amorphous Ga-Zn-O with Ga:Zn = 5:1, O atom (bonded to 3 Ga at 1.85 to 1.97 Å), non-defective cell, melt-quench realization 4; r²SCAN with semicore states (remark: such values missed their lab check; a learned potential made the glass); quadrupole coupling C_Q of ¹⁷O 3.46 MHz
a-Ta2O5 with OH coverage of 4.7 nm⁻², C atom (in C4H10AlO; bonded to 3 H and C; one of 2 alike) of the adsorbed product of the step O-H* + AlMe2(OiPr) → O-AlMe(OiPr)* + CH4, at a coverage of 0.79/nm²; PBEsol ΔSCF on r²SCAN+rVV10 geometries (remark: its lab check passed, but had no case like this; one small patch, and a learned potential made the glass; the surface is metastable, as it has a lower form; the product may have lower forms); core-level C 1s binding energy (from the vacuum level of the adsorbate-free surface, calibrated to one measured line) 289.33 eV
amorphous HfO2 on amorphous In3GaZn2O8, O atom (bonded to 1 H at 0.98 Å, 1 Ga at 2.11 Å, 1 In at 2.24 Å and 1 Hf at 2.33 Å; bonded to the added H; 1.9 Å into the amorphous In3GaZn2O8 from the interface) at N on O's site with added H (charge +5; spin moment 1 μB; 1.8 Å into the amorphous In3GaZn2O8 from the interface) in a stack; HSE06 (remark: one small model of the interface; includes a wider rearrangement of the stack; atoms move off their sites); intrinsic-atomic-orbital (IAO) charge of O (ground state) -0.74 e
the reaction CH3OH* → CH3* + OH* on Mo(110) precovered with 1.7 C6H6 per nm², 1.75 nm² cell; harmonic transition-state theory on r²SCAN+rVV10//rev-vdW-DF2 (remark: the same calculation in rev-vdW-DF2 missed its lab check on clean surfaces' barriers; the program warned about an electronic state; any barrier to entering the layer is left out); log10 of the reaction probability per collision from the gas (300 °C, if the layer doesn't block it) -2.9
cubic diamond (carbon), Mo_C center, charge +1, spin 1/2, about C2v symmetry, nucleus: C with 4 C at 1.50 to 1.56 Å, 2.57 Å from the atom with the most spin, mean of 4 alike; HSE06; isotropic ¹³C hyperfine coupling a 28.4 MHz; axial ¹³C hyperfine coupling b (A∥ = a + 2b) 2.47 MHz; net spin on the atom (in its Voronoi cell) 0.018 electrons; net s spin on the atom (in its PAW sphere) 0.004 electrons; net p spin on the atom (in its PAW sphere) 0.010 electrons
the aqueous cleavage of the Ge-O bond of GeF3-OSi(OH)3 (a cluster model of a silicate of Ge) by HF with H3O⁺, 3 further explicit waters, etchant at 1 mol/L, its parts already together, associative path; r²SCAN-D4/SMD//B3LYP-D4 (remark: this method missed its lab check; in ωB97M-V/SMD it lies below a neighboring minimum, so is no barrier from that side); Gibbs energy of the fourth transition state relative to the separated reactants (H transfer, 25 °C) -28.6 kJ/mol
the reaction AlH3(N(CH3)3)* → AlH2(N(CH3)3)* + H* on Ru(0001) precovered with 1.3 hfac per nm², 1.59 nm² cell, hfac: hexafluoroacetylacetonate; harmonic transition-state theory on rev-vdW-DF2 (remark: this method missed its lab check on clean surfaces' barriers; may be too fast, as any rise to the separated fragments isn't counted); log10 of the reaction probability per collision from the gas (300 °C, if the layer doesn't block it) 0.0
threefold-coordinated Si with back bonds to one Ge, one O and one Si near the interface of HfO2/SiO2 on Si-strained Si0.5Ge0.5(001), 0.7 Å into the Si0.5Ge0.5 from interface 1, the upper (001) face of Si0.5Ge0.5 against SiO2, total charge 0, reaction: Si• + NH3 → Si-NH2 + H; HSE06 + transition-state theory with a kT/h prefactor (remark: one path at one site in one model; the released atom ends up bonded, not free; more than one step, with one saddle converged; not checked against measurements); log10 of the zero-point-corrected reverse rate per second (at 125 °C) -3.9; log10 of the zero-point-corrected reverse rate per second (at 400 °C) 3.2
reaction Al(iPr-amd)(C2H5)2* → Al(iPr-amd)(C2H5)* + C2H5* on Al-terminated NiAl(100), iPr-amd: N,N'-diisopropylacetamidinate; r²SCAN+rVV10//rev-vdW-DF2 (remark: the same calculation in rev-vdW-DF2 missed its lab check); energy of the transition state relative to the gas-phase reactant -2.08 eV
amorphous Ga-Zn-O with Ga:Zn = 1:1, O atom (bonded to 2 Ga and 1 Zn; 3.56 Å from the defect) at interstitial H (charge +1; as a hydroxyl; nearest metals Zn at 2.2 Å, Ga at 2.3 Å, Zn at 2.4 Å, Zn at 2.6 Å and Ga at 2.6 Å); LAK on r²SCAN geometries (remark: such values missed their lab check; a learned potential made the glass); quadrupole coupling C_Q of ¹⁷O 6.01 MHz
monoclinic hafnium oxide [P2_1/c], Ba_Hf-H_i associate, charge -3, on the O site with 3 Hf at 2.04 to 2.14 Å, atom: O with 2 Hf at 1.96 to 2.05 Å, 2 O at 2.37 to 2.51 Å and 1 Ba at 2.45 Å, part of the defect; r²SCAN; Bader charge of O (ground state) -1.28 e
fluorinated alpha-Al2O3(0001), 10.2 F/nm², reaction Al(NMe2)* + F* + Ga(NMe2)3(g) → Al(NMe2)2* + GaF(NMe2)2(g) at a top Al atom (originally bonded to 3 F and 3 O), with surface reconstruction, 1.37 nm² surface cell; ωB97M-V//r²SCAN+rVV10 (remark: not checked against measurements; the surface has many rebuilt forms, and lower ones may exist); reaction energy of the ligand's uptake -0.59 eV
non-crystalline In–Ga–Zn oxide with [In]:[Ga]:[Zn] = 3:2:1, O atom (bonded to 4 In at 2.09 to 2.33 Å), non-defective cell, melt-quench realization 8; r²SCAN with semicore states (remark: such values missed their lab check; a learned potential made the glass); quadrupole coupling C_Q of ¹⁷O 3.26 MHz
gas-phase formation of Ta(C2H5)(CH3O)4 and Zn(C2H5)(CH3O) from Ta(CH3O)5 and Zn(C2H5)2 via ligand exchange; collision-limit rate theory on r²SCAN-D4//ωB97X-D3(BJ) (remark: not checked against measurements; no saddle was found, and the real rate may be far lower); log10 of an upper bound on the rate constant in cm³ molecule⁻¹ s⁻¹ (100 °C, high-pressure limit) -19.4; log10 of an upper bound on the rate constant in cm³ molecule⁻¹ s⁻¹ (200 °C, high-pressure limit) -17.2; log10 of an upper bound on the rate constant in cm³ molecule⁻¹ s⁻¹ (300 °C, high-pressure limit) -15.7; log10 of an upper bound on the rate constant in cm³ molecule⁻¹ s⁻¹ (400 °C, high-pressure limit) -14.6
F-terminated Si(100)-(2×1) (one F per dimer atom), surface F atom (bonded to Si, and to Zr of the adsorbate; level with the adsorbate-free surface's top heavy atom; one of 2 alike) beside intact adsorbed ZrCl4, at a coverage of 0.85/nm²; HSE06 ΔSCF on r²SCAN+rVV10 geometries (remark: its lab check passed, but had no case like this; at best metastable, as a reacted form is lower); core-level F 1s binding energy (from the vacuum level of the adsorbate-free surface, calibrated to one measured line) 692.01 eV
Co(0001) (clean surface), ordered monolayer of the alcohol C12H26O (R-OH → RO* + ½ H2, R = dodecyl), packing density 5.44 molecules/nm², 2 per supercell; rev-vdW-DF2 (remark: not checked against measurements); reaction energy per molecule (from the uncoated surface and the gas, negative if favourable) -1.59 eV; reaction energy per area (from the uncoated surface and the gas, negative if favourable) -8.7 eV/nm²; work function of the uncoated surface 5.23 eV
gas-phase dissociative electron attachment e⁻ + SbMe2(OiPr) → SbMe2 + OiPr⁻; B2GP-PLYP-D3(BJ)//ωB97X-D3(BJ) (remark: not checked against measurements); thermochemical threshold energy at 0 K 1.31 eV
c-boron nitride, Fe_B center, M_tot = 4 μ_B at q = +1, M_tot = 5 μ_B at q = 0, metastable state at q = +1; HISS + one-dimensional multiphonon theory with HSE06 coupling (remark: a lower electronic state was found; from an extrapolated curve; such values missed their lab check badly, and real capture can be far faster); direct multiphonon capture cross-section at 300 K (hole capture at charge 0) 1.1e-14 cm²
4H-SiC [P63mc], Mg on Si's site next to Si on C's site, on the quasi-cubic site of C and the quasi-cubic site of Si, net spin 2 μB at charge +2 and 1 μB at charge +1, in a metastable form at charge +1; HSE06 (remark: one charge is never the lowest (negative U); it has rearranged away from the named sites; such values missed their lab check); emission width at 0 K (electron capture at charge +2) 0.34 eV; emission width at 0 K (hole capture at charge +1) 0.37 eV
surface reaction OCHC(C)CHO_ads → CHC(C)CHO_ads + O_ads on single-crystal Ir(100); optB88-vdW//rev-vdW-DF2 (remark: the same calculation in rev-vdW-DF2 missed its lab check); activation barrier from the adsorbed reactant 1.56 eV
an extra Pb atom in hydrogenated amorphous silicon nitride (SiN:H) with 20% H, charge 0, mean over cells' lowest sites; r²SCAN (remark: not checked against measurements; the glass is a bond-switching model; the guest binds to a flaw of the glass in some cells); solution energy (against bulk Pb) 1.46 eV; solution energy (against a free Pb atom) -1.35 eV
cubic copper [Fm-3m], freestanding 1.07 nm thick membrane with (100) surface orientation, made, 6-atomic-layer slab, ordered N adsorption on the top side at a coverage of 7.8 × 10¹⁴ atoms/cm²; PBEsol on rescaled r²SCAN geometries; density of states at the Fermi level (per atom of the conductor) 0.269 states/(eV atom)
rhombohedral indium gallium zinc oxide [R3m], Fe_In center, ordered configuration, charge state 0, spin S = 5/2, n_def = 1 × 10²⁰ cm⁻³; PBEsol (partly with r²SCAN force constants) + T-matrix and Boltzmann transport (remark: the same calculation in r2SCAN missed its lab check; leaves out scattering by the defect's spin or reorientation; the real, disordered material conducts heat much less well); mean phonon-defect scattering rate (3 THz) 21 ns⁻¹
cubic hafnium nitride [Fm-3m], stretched along [111], otherwise unconstrained; r²SCAN; transverse strain (along [1-10], at 15% tensile strain) -3.3 %; transverse strain (along [1-10], at 17.5% tensile strain) -3.6 %
the gas-phase protolysis HfI4 + CH3SH → Hf(CH3S)I3 + HI; transition-state theory with Eckart tunneling on PW6B95-D3(BJ)//ωB97X-D3(BJ) (remark: the same calculation in ωB97M-V missed its lab check on rates); log10 of the rate constant in cm³ molecule⁻¹ s⁻¹ (100 °C, high-pressure limit) -21.8; log10 of the rate constant in cm³ molecule⁻¹ s⁻¹ (200 °C, high-pressure limit) -20.1; log10 of the rate constant in cm³ molecule⁻¹ s⁻¹ (300 °C, high-pressure limit) -18.9; log10 of the rate constant in cm³ molecule⁻¹ s⁻¹ (400 °C, high-pressure limit) -18.1
pristine m-ZrO2(-111), ordered monolayer of the carboxylic acid C7HF5O2 (R-COOH → RCOO* + H*, R = pentafluorophenyl, H* on a surface anion), packing density 2.25 molecules/nm², 1 per supercell; optB88-vdW on rev-vdW-DF2 geometries (remark: this kind of calculation missed its lab check; such changes were mostly too negative); change in work function on coating (the step in the vacuum level, with no band bending) -0.37 eV
N on O's site near the interface of amorphous SiO2 on amorphous InGaZnO4, 3.0 Å into the amorphous InGaZnO4 from interface 1, at a site bonded to 1 Ga + 1 In + 2 Zn, Fermi level at the VBM of amorphous InGaZnO4, against N2 molecules and O2 molecules; HSE06 (remark: one site in one model; includes a wider rearrangement of the stack; an unsure charge correction; its depth differs with its charge; not checked against measurements); formation energy (charge +3) -1.48 eV
free-standing HfO2 slab (parent phase: antipolar orthorhombic Pbca, orientation: (001), cation layers: 6), 10.0 × 5.2 × 5.0 Å cell setting, bare surfaces, 2 Hf replaced by La in the topmost cation layer and 1 O removed from the slab per 52 Å² cell; r²SCAN+rVV10 (remark: not checked against measurements); solution energy (taking up hexagonal La2O3 and giving off monoclinic HfO2) -0.602 eV per La; change on doping in the vacuum-level step (face near the dopants minus far face) -2.40 eV
As substituting for Si at the metastable form of the coincidence interface of tetragonal MoSi2(110) with O-terminated α-quartz SiO2(0001), substituting on the most compressed Si site, one solute atom per 1.59 nm², matched at 9:7 surface cells, rotated by 19°, SiO2 strained by 4.4% and 4%; r²SCAN (remark: not checked against measurements; an idealized interface, with no sites tried inside the SiO2; the partner has distorted; the clean interface may be only metastable; may not be fully relaxed; the host has moments that may be an artifact); segregation energy from a substitutional site in bulk MoSi2 (negative if bound) 1.45 eV
magnesium oxide, B_Mg-Ga_Mg associate, charge +1, spin 1/2, about Cs symmetry, nucleus: O with 1 B at 1.53 Å and 5 Mg at 2.09 to 2.39 Å, 1.53 Å from the atom with the most spin; r²SCAN on HSE06 geometries (remark: this charge is never the stable one; in a test radical the isotropic part was over 25% off the all-electron value); isotropic ¹⁷O hyperfine coupling a -70.4 MHz; axial ¹⁷O hyperfine coupling b (A∥ = a + 2b) -6.12 MHz
HZO [Pc], Si_Hf-Sr_Hf associate, polar orthorhombic phase, Hf and Zr in alternate (001) planes, charge -1, spin 1/2, about C1 symmetry, nucleus: Zr with 7 O at 2.06 to 2.34 Å, 2.15 Å from the atom with the most spin; DD-PBE0 on HSE06 geometries (remark: this charge is never the stable one; the isotropic part is numerically unsure by about 3 MHz; the isotropic part lacks core polarization); isotropic ⁹¹Zr hyperfine coupling a -0.01 MHz
reaction Sc(Me-amd)Cp2* → Sc(Me-amd)(Cp)* + (Cp)* on Sc/Si-terminated ScSi(010) (axes c < a < b), Me-amd: N,N'-dimethylacetamidinate; r²SCAN+rVV10//rev-vdW-DF2 (remark: the same calculation in rev-vdW-DF2 missed its lab check); energy of the transition state relative to the gas-phase reactant -2.58 eV